Simulation summary

We ran HSE06 on trigonal CoFeSbO6 (space group No. 163) and found that its calculated smallest direct gap is 1.94 eV and its calculated band gap including spin-orbit coupling is 1.94 eV.
We ran r²SCAN+U+rVV10 on trigonal CeVI6 (space group No. 162) and found that its density of states effective mass for electrons is 6.8 mₑ, its effective DOS Nc (T = 300 K) is 4.5e+20 per cm³, its separation between the lowest conduction band and the next one of the same spin is 0.17 eV, its energy offset to the CBM of the other spin channel is 0.40 eV, its hole effective mass is 5.0 mₑ and its density-of-states mass md* for holes is 4.5 mₑ.